Computed values

[ωB97M-V//ωB97X-D3(BJ)] gas-phase dissociative electron attachment e⁻ + GeCl3(SMe) → GeCl3 + SMe⁻ (remark: not checked against measurements): thermochemical threshold energy at 0 K = 1.22 eV
[ωB97M-V//ωB97X-D3(BJ)] gas-phase dissociative electron attachment e⁻ + HfCl2(OiPr) → HfCl(OiPr) + Cl⁻ (remark: not checked against measurements; the spin-orbit correction may lower a closed shell slightly too much): thermochemical threshold energy at 0 K = 1.44 eV
[r2SCAN-D4//ωB97X-D3(BJ)] the gas-phase dissociative electron attachment e⁻ + RhI3 → RhI2⁻ + I (remark: not checked against measurements; includes a large, rough spin-orbit shift; a ground state's spin is unsure): thermochemical threshold energy at 0 K = -1.62 eV
[PBE0-D3(BJ)//ωB97X-D3(BJ)] the gas-phase dissociative electron attachment e⁻ + Htfac → tfac + H⁻, parent molecule: trifluoroacetylacetone (enol), tfac: the neutral radical of the trifluoroacetylacetonato ligand (remark: not checked against measurements): thermochemical threshold energy at 0 K = 3.42 eV
[CCSD(T)//ωB97X-D3(BJ)] gas-phase dissociative electron attachment e⁻ + AlH(NEtMe) → AlH⁻ + NEtMe (remark: not checked against measurements): thermochemical threshold energy at 0 K = 2.26 eV
[PBE0-D3(BJ)//ωB97X-D3(BJ)] gas-phase dissociative ionization e⁻ + RuCpEt(CO) → RuCpEt + CO⁺ + 2 e⁻ (remark: not checked against measurements): thermochemical threshold energy at 0 K = 16.36 eV
[ωB97M-V//ωB97X-D3(BJ)] gas-phase dissociative ionization e⁻ + Ru(allyl)Cl(CO) → RuCl(CO) + allyl⁺ + 2 e⁻ (remark: not checked against measurements; a ground state's spin is unsure): thermochemical threshold energy at 0 K = 11.17 eV
[ωB97M-V//ωB97X-D3(BJ)] gas-phase dissociative electron attachment e⁻ + Ta(tBu)F4 → Ta(tBu)F3 + F⁻ (remark: not checked against measurements): thermochemical threshold energy at 0 K = 2.73 eV
[r2SCAN-D4//ωB97X-D3(BJ)] the gas-phase ion-pair formation e⁻ + Ti(NCO)(OMe)3 → Ti(OMe)3⁺ + NCO⁻ + e⁻ (remark: not checked against measurements): thermochemical threshold energy at 0 K = 7.57 eV
[B2GP-PLYP-D3(BJ)//ωB97X-D3(BJ)] the gas-phase dissociative electron attachment e⁻ + InMe(NH3) → InMe⁻ + NH3 (remark: not checked against measurements): thermochemical threshold energy at 0 K = 0.21 eV
[ωB97M-V//ωB97X-D3(BJ)] gas-phase electron-impact dissociative ionization e + Al(OH)3 → Al(OH)2⁺ + OH + 2e (remark: not checked against measurements; a structure keeps a stray imaginary mode): thermochemical threshold energy at 0 K = 12.71 eV
[ωB97M-V//ωB97X-D3(BJ)] gas-phase dissociative electron attachment e⁻ + NiH(acac) → NiH + acac⁻, acac: acetylacetonato (remark: not checked against measurements): thermochemical threshold energy at 0 K = 0.73 eV